Simulation summary

| crystal | case | functional | remark | result |
|---|---|---|---|---|
| α-cristobalite SiO2(101) with 4.9 single silanols per nm² | band of the rock of CH3 bonded to N (mixed with the antisymmetric N-C stretch of CH3 bonded to N; the 3rd highest in wavenumber of 3 such; 6 modes per cell) at the reacting site after the step O-H* + HfCp(NMe2)3 → O-Hf(NMe2)3* + CpH, 1.6 nm² cell | GGA-PBEsol | not checked against measurements; the product may have lower forms | infrared band strength per cell for out-of-plane polarisation 90 km/mol |
| AlN(10-10) fully covered with Al–OH and N–H groups (one adsorbate per top-layer Al or N) | band of the antisymmetric Al-N stretch of NH bonded to three Al (9 modes per cell), 0.9 nm² cell | GGA-PBEsol | not checked against measurements; rough, from few k-points | sum of the two in-plane components of the infrared intensity per cell 2000 km/mol |
| clean Si0.75Ge0.25(001)-2×1 | band of the rock of SiH2 bonded to two Si (mixed with the wag of H bonded to two Si; motion of the slab's own bonds; the higher in wavenumber of 2 such; one mode per cell) at the reacting site after the step Si2H6(g) → Si2H5* + H* (at the two atoms of one dimer (bare Si and bare Si)), 2.4 nm² cell | GGA-PBEsol | not checked against measurements; the product may have lower forms | infrared band strength per cell for out-of-plane polarisation 1.5 km/mol |
| Ru(0001) with no preadsorbed species | band of the skeletal bend at N bonded to two C and Ta (mixed with the Ta-N stretch of N bonded to two C and Ta; rock of CH3 bonded to N; one mode per cell) at the reacting site after the step Ta(NMe2)5 → Ta(NMe2)4* + NMe2*, 1.0 nm² cell | GGA-PBEsol | not checked against measurements; another conformer than in r2SCAN+rVV10; the product may have lower forms | infrared band strength per cell for out-of-plane polarisation 5.6 km/mol |
| Mo(110) with no preadsorbed species | band of the bend of SiH bonded to three Mo (the lower in wavenumber of 2 such; one mode per cell) at the reacting site after the step SiH4 → SiH3* + H*, 1.1 nm² cell | GGA-PBEsol | not checked against measurements; the product may have lower forms | infrared band strength per cell for out-of-plane polarisation 1.4 km/mol |
| hydroxylated α-Al2O3(0001), with 15.3 bridging OH per nm² | band of the bend of OH bonded to two Al (mixed with the Si-O stretch of O bonded to two Al and Si; the 2nd highest in wavenumber of 3 such; one mode per cell) at the reacting site before the step O-SiMe3* + Al2Me6 → O-Al2Me5* + SiMe4 (earlier: SiMe3(NMe2) binds at O-H and loses NMe2 as HNMe2), 1.4 nm² cell | GGA-PBEsol | not checked against measurements; rough, from few k-points | sum of the two in-plane components of the infrared intensity per cell 310 km/mol |
| clean Si(001)-(2×1) surface | band of the wag of SiH2 bonded to two Si (mixed with the twist of SiH2 bonded to two Si; one mode per cell) at the reacting site after the step Si2H6(g) → Si2H5* + H* (at the two atoms of one dimer (bare Si and bare Si)), 2.4 nm² cell | r2SCAN+rVV10 | not checked against measurements; the product may have lower forms | infrared band strength per cell for out-of-plane polarisation 1.3 km/mol |
| β-Si3N4(0001) with 6.0 NH2 and 6.0 NH per nm² | band of the C-C stretch of CH bonded to two C and Hf (the lower in wavenumber of 2 such; one mode per cell) at the reacting site after the step N-H* + HfCp(NMe2)3 → N-Hf(C5H5)(NMe2)2* + HNMe2, 1.5 nm² cell | r2SCAN+rVV10 | not checked against measurements; the product may have lower forms | infrared band strength per cell for out-of-plane polarisation 0.5 km/mol |
| Ir(111)-(2×2)-O (fcc hollow, 1/4 ML) | band of the bend of CH bonded to two C and Ru (mixed with the C-C stretch of CH bonded to two C and Ru; the 2nd highest in wavenumber of 6 such; one mode per cell) at the reacting site after the step Ru(EtCp)2 → C14H17Ru* + H* (Ru(EtCp)2 dissociates at a C-H bond of an ethyl's CH3), 1.0 nm² cell | rev-vdW-DF2 | not checked against measurements; the product may have lower forms | infrared band strength per cell for out-of-plane polarisation 0.1 km/mol |
| H-passivated Si0.5Ge0.5(100)-2×1 surface with one H atom per dimer atom | band of the Si-Si stretch of Si bonded to three C and Si (mixed with the motion of the slab's own bonds; one mode per cell) at the reacting site after the step Si-H* + SiMe3(NMe2) → Si-SiMe3* + HNMe2, 1.2 nm² cell | GGA-PBEsol | not checked against measurements; one random arrangement of the alloy; the product may have lower forms | infrared band strength per cell for out-of-plane polarisation 0.1 km/mol |
| amorphous InGaZnO4 surface carrying 6.9 × 10¹⁴ OH/cm² | band of the Ga-O stretch of O bonded to Ga, In and Zn (mixed with the Zn-O stretch of O bonded to two Ga and two Zn; one mode per cell) at the reacting site after the step O-H* + ZnEt2 → O-ZnEt* + C2H6, 1.2 nm² cell | rev-vdW-DF2 | not checked against measurements; one small patch, and a learned potential made the glass; the product may have lower forms; less sure, as it couples to atoms that were held | infrared band strength per cell for out-of-plane polarisation 17 km/mol |
| bare Al(111) | band of the wag of CH2 bonded to C and Ru (2 modes per cell) at the reacting site after the step Ru(dmbd)(CO)3 → Ru(dmbd)(CO)2* + CO* (dmbd = 2,3-dimethylbutadiene), 1.1 nm² cell | r2SCAN+rVV10 | not checked against measurements; the product may have lower forms | infrared band strength per cell for out-of-plane polarisation 0.7 km/mol |
| OH-covered monoclinic HfO2(-111) (2.3 terminal OH nm⁻², 2.3 bridging OH nm⁻²) | band of the O-H stretch of hydrogen-bonded OH bonded to two Hf (the 2nd highest in wavenumber of 3 such; one mode per cell) at the reacting site after the step O-H* + TiCl4 → O-TiCl3* + HCl, 1.3 nm² cell | r2SCAN+rVV10 | not checked against measurements; the product may have lower forms | infrared band strength per cell for out-of-plane polarisation 17 km/mol |
| Rh(111) with no preadsorbed species | band of the symmetric C-H stretch of CH3 bonded to Al and Rh (one mode per cell) at the reacting site after the step AlMe3 → AlMe2* + Me*, 1.0 nm² cell | GGA-PBEsol | not checked against measurements; the product may have lower forms | infrared band strength per cell for out-of-plane polarisation 1.2 km/mol |
| clean Ge(001)-(2×1) surface | band of the wag of BH2 bonded to two Ge (one mode per cell) at the reacting site after the step BH3(g) → BH2* + H* (at the two atoms of one dimer (bare Ge and bare Ge)), 2.6 nm² cell | GGA-PBEsol | not checked against measurements; other bonds also changed, which the equation doesn't show; the product may have lower forms | infrared band strength per cell for out-of-plane polarisation 0.5 km/mol |
| pristine hexagonal La2O3(0001) | band of the antisymmetric C-H stretch of CH3 bonded to N (the higher in wavenumber of 2 such; one mode per cell) at the reacting site after the step SiMe3(NMe2) → SiMe3* + NMe2*, 1.2 nm² cell | GGA-PBEsol | not checked against measurements; the product may have lower forms; rough, from few k-points | sum of the two in-plane components of the infrared intensity per cell 54 km/mol |
| TiN(111) slab with a full monolayer of NH at the lattice sites of the next N layer | band of the bend of NH bonded to three Ti (mixed with the symmetric Ti-N stretch of NH bonded to three Ti; Ti-N stretch of NH bonded to three Ti; the 2nd highest in wavenumber of 3 such; 10 modes per cell), 0.9 nm² cell | r2SCAN+rVV10 | not checked against measurements; an idealized termination; less sure, as it couples to atoms that were held | infrared band strength per cell for out-of-plane polarisation 0.0 km/mol |